{"formula": "SrHoNi2O5", "sg": "P4/mmm", "xc": "PBE+U", "E_form [eV/atom]": -2.34}
{"formula": "In4Al2As3Sb3", "sg": "P3m1", "xc": "LAK", "remark": "doubtful: it includes the strain energy of another functional's geometry", "E_form [eV/atom]": -0.34}
{"formula": "HfZrTiN3", "sg": "P3m1", "xc": "SCAN", "remark": "doubtful: it includes the strain energy of another functional's geometry", "E_form [eV/atom]": -1.96}
{"formula": "In3AlN4 (indium aluminum nitride)", "sg": "P3m1, trigonal", "xc": "PET-OMAD-S (machine-learned potential)", "E_form [eV/atom]": -0.30}
{"formula": "Sr2FeNiO5 (strontium iron nickel oxide)", "sg": "Fmm2, orthorhombic", "xc": "PBE+U", "E_form [eV/atom]": -2.16}
{"formula": "Mn3ZnTe4 (manganese zinc telluride)", "sg": "P-43m, cubic", "xc": "r2SCAN meta-GGA", "E_form [eV/atom]": -0.56}
{"formula": "Ga2BiSe4 (gallium bismuth selenide)", "sg": "P4/nnc, tetragonal", "xc": "r2SCAN meta-GGA", "E_form [eV/atom]": -0.64}
{"formula": "Pb2NbSnO6 (lead niobium tin oxide)", "sg": "I4/m, tetragonal", "xc": "r²SCAN+rVV10", "remark": "doubtful: it includes the strain energy of another functional's geometry", "E_form [eV/atom]": -1.93}
{"formula": "ZnZrO2Br2", "sg": "P4mm, tetragonal", "xc": "PBE+D3(BJ)", "E_form [eV/atom]": -1.91}
{"formula": "Ru-Co compound Ru2Co", "sg": "P-62m, hexagonal", "xc": "GGA-PBE", "E_form [eV/atom]": 0.12}
{"formula": "AuInAsCl", "sg": "P3m1, trigonal", "xc": "PBE+D3(BJ)", "E_form [eV/atom]": -0.12}
{"formula": "Nb-Ir-Co compound Nb2IrCo", "sg": "P4/mmm, tetragonal", "xc": "vdW-DF-cx", "remark": "doubtful: it includes the strain energy of another functional's geometry", "E_form [eV/atom]": -0.30}
{"formula": "Sc3BN4", "sg": "P21/m, monoclinic", "xc": "rev-vdW-DF2", "remark": "doubtful: it includes the strain energy of another functional's geometry", "E_form [eV/atom]": -1.55}
{"formula": "Mg2Cd2S3Se", "sg": "Cmmm", "xc": "PBEsol+D3(BJ)", "E_form [eV/atom]": -1.15}
{"formula": "WTiSiGe", "sg": "Pmm2, orthorhombic", "xc": "revTPSS", "remark": "doubtful: it includes the strain energy of another functional's geometry", "E_form [eV/atom]": -0.32}
{"formula": "In3PSb2", "sg": "I-4m2, tetragonal", "xc": "PET-MAD-S 1.6 (machine-learned potential)", "E_form [eV/atom]": -0.24}
{"formula": "CaPd2As2 (calcium palladium arsenide)", "sg": "I4/mmm, tetragonal", "xc": "GGA-PBEsol", "E_form [eV/atom]": -0.76}
{"formula": "Sr2RuTaO6 (strontium ruthenium tantalum oxide)", "sg": "P4/mmm, tetragonal", "xc": "MACE-MPA-0 (machine-learned potential)", "E_form [eV/atom]": -2.58}
{"formula": "SbBN2", "sg": "P3m1, trigonal", "xc": "rev-vdW-DF2", "E_form [eV/atom]": 0.35}
{"formula": "MoRuSe2Te2", "sg": "P2/m, monoclinic", "xc": "DFT-LDA", "E_form [eV/atom]": -0.20}
{"formula": "TiPd6Ge3Si3", "sg": "P-6m2, hexagonal", "xc": "r2SCAN meta-GGA", "remark": "doubtful: it includes the strain energy of another functional's geometry", "E_form [eV/atom]": -0.28}
{"formula": "iron telluride", "sg": "P63/mmc, hexagonal", "xc": "GGA-PBEsol", "E_form [eV/atom]": 0.16}
{"formula": "CuSn3O4 (copper tin oxide)", "sg": "P4mm, tetragonal", "xc": "DFT-LDA", "remark": "doubtful: it includes the strain energy of another functional's geometry", "E_form [eV/atom]": -1.25}
{"formula": "LaSc2FeO6 (lanthanum scandium iron oxide)", "sg": "R3, rhombohedral", "xc": "r2SCAN meta-GGA", "remark": "doubtful: it includes the strain energy of another functional's geometry", "E_form [eV/atom]": -3.23}